Simulation summary

rev-vdW-DF2 run on the transition state for diffusion of N into the Pt(111) surface, the most weakly bound atom of an adsorbed layer of 4.2 N atoms/nm² (2 per cell), with the others left on the surface, between its most stable site on the surface and that up to 2.15 Å deep finished: maximum displacement of a substrate atom due to all N atoms in the supercell = 0.34 Å, substrate distortion energy E_dist per cell from all nitrogen atoms combined = 1.10 eV
scalar-relativistic MP2 run on an isolated pair of neutral Cl and Co atoms, lowest electronic state found, spin-unrestricted (remark: unlike r2SCAN's) finished: net unpaired electron count at an internuclear distance of 0.3 Å = 0.00
scalar-relativistic CCSD(T) run on two-atom system of uncharged O and S in free space, lowest electronic state found, relative to the separated-atom limit (remark: not checked against measurements) finished: interaction energy at a separation of 0.35 Å = 865.0 eV, interaction energy at a separation of 0.4 Å = 615.7 eV, interaction energy at a separation of 0.45 Å = 453.8 eV, interaction energy at a separation of 0.5 Å = 345.3 eV, interaction energy at a separation of 0.6 Å = 213.8 eV, interaction energy at a separation of 0.7 Å = 123.8 eV
r²SCAN + transition-state theory with a kT/h prefactor run on a regular Si-O bond near the interface of SiO2 on Si(001), 0.7 Å into the amorphous SiO2 from interface 1, total charge 0, reaction: among the atoms of Si-O + H2O, a step that breaks O-H and forms Si-O and O-H (remark: one path at one site in one model; a more direct path may be much lower; not checked against measurements) finished: common logarithm of the zero-point-corrected back-reaction rate in s⁻¹ at 125 °C = 9.9, common logarithm of the zero-point-corrected back-reaction rate in s⁻¹ at 400 °C = 11.4
r²SCAN+rVV10 run on unsupported (111) nanosheet comprising 5 cationic layers of orthorhombic Pca21-ZrO2, polar along c, added Cl⁻/H⁺ ion pairs at 1 per 46 Å² cell, anion on the positive face and cation on the negative (remark: not checked against measurements) finished: mean cation–O bond length for 2-coordinate O on the negatively polarized surface = 2.01 Å, ⟨q_Bader⟩ of O bound to 2 cations at the P− face = -1.28 e, mean cation–O bond length for 3-coordinate O on the negatively polarized surface = 2.16 Å, ⟨q_Bader⟩ of O bound to 3 cations at the P− face = -1.34 e, mean cation–O bond length for 4-coordinate O on the negatively polarized surface = 2.19 Å, ⟨q_Bader⟩ of O bound to 4 cations at the P− face = -1.34 e
r2SCAN run on amorphous In-Ga-Zn oxide (In:Ga:Zn = 1:3:2), O atom (bonded to 1 In and 3 Zn; 3.58 Å from the defect) at an O vacancy holding one H (charge +1; as H on metal; the missing O was bonded to 2 In and 1 Ga; nearest metals Ga at 1.8 Å, In at 2.1 Å, In at 2.2 Å, Ga at 3.1 Å and Ga at 3.2 Å) (remark: such values missed their lab check; a learned potential made the glass) finished: ¹⁷O quadrupolar coupling constant C_Q = -3.67 MHz, electric field gradient asymmetry parameter = 0.46
ωB97M-V/SMD//B3LYP-D4 run on second intermediate minimum on the reaction path for Si–N bond rupture by H2O with NH3 assistance in the water-solvated SiN_x model cluster Si(NH2)2F-NHSiH3, 3 further explicit waters, etchant at 1 mol/L, associative path; at this point: adduct finished: Wiberg index of the scissile Si–N bond to the leaving group = 0.75, IAO atomic charge at the Si centre = 1.80 e, intrinsic atomic orbital (IAO) charge of the departing nitrogen = -1.19 e, Si-O Wiberg bond order (new bond) = 0.71
HSE06 run on Al2O3 on Ge(001), O atom (bonded to 2 Ge at 1.78 to 1.80 Å with an angle of 136°; 0.2 Å into the amorphous Al2O3 from the interface) in a stack (remark: one small model of the interface) finished: ground-state intrinsic atomic orbital charge q_IAO of O = -0.80 e